Computed values

Q: What does a fit to the RPA's screening (on r2SCAN's bands) give for InVO4 (Pbcn)?
A: The range-separation parameter μ is 1.40 Å⁻¹.

Q: What does a fit to the RPA's screening (on r2SCAN's bands) give for AlPO4 (I-4)?
A: The range-separation parameter μ is 1.36 Å⁻¹.

Q: What does a fit to the RPA's screening (on r2SCAN's bands) give for AlBO3 (C2/c)?
A: The range-separation parameter μ is 1.58 Å⁻¹.

Q: What does a fit to the RPA's screening (on r2SCAN's bands) give for Rb3Na2SiP3 (Cmce)?
A: The range-separation parameter μ is 1.13 Å⁻¹.

Q: What does a fit to the RPA's screening (on r2SCAN's bands) give for zircon-type YAsO4 (I4_1/amd)?
A: The range-separation parameter μ is 1.41 Å⁻¹.

Task: estimate the a fit to the RPA's screening (on r2SCAN's bands) result for Rb2GeF6 (P4_2/mnm).
Answer: range-separation parameter μ 1.35 Å⁻¹

Task: estimate the a fit to the RPA's screening (on r2SCAN's bands) result for SrCO3 (P6_3/m).
Answer: range-separation parameter μ 1.34 Å⁻¹

Q: What does a fit to the RPA's screening (on r2SCAN's bands) give for Mg2Ge2O4(O2) (Pmma)?
A: The range-separation parameter μ is 1.28 Å⁻¹.

Q: What does a fit to the RPA's screening (on r2SCAN's bands) give for tetragonal LiYO2 (I4_1/amd)?
A: The range-separation parameter μ is 1.37 Å⁻¹.

Q: What does a fit to the RPA's screening (on r2SCAN's bands) give for NaSbO3 (Pm-3m)?
A: The range-separation parameter μ is 1.37 Å⁻¹.

Q: What does a fit to the RPA's screening (on r2SCAN's bands) give for ScIn(BO3)2 (R-3)?
A: The range-separation parameter μ is 1.47 Å⁻¹.

Q: What does a fit to the RPA's screening (on r2SCAN's bands) give for ZnAl2Se4 (Imma)?
A: The range-separation parameter μ is 1.24 Å⁻¹.

Task: estimate the a fit to the RPA's screening (on r2SCAN's bands) result for MgSiO3 (P63/mmc).
Answer: range-separation parameter μ 1.49 Å⁻¹

Task: estimate the a fit to the RPA's screening (on r2SCAN's bands) result for Bi2O3 (P4_2).
Answer: range-separation parameter μ 1.17 Å⁻¹

Task: estimate the a fit to the RPA's screening (on r2SCAN's bands) result for Sr2O(O3) (Cmcm).
Answer: range-separation parameter μ 1.36 Å⁻¹

Task: estimate the a fit to the RPA's screening (on r2SCAN's bands) result for K2Ca2NClF2 (R-3m).
Answer: range-separation parameter μ 1.32 Å⁻¹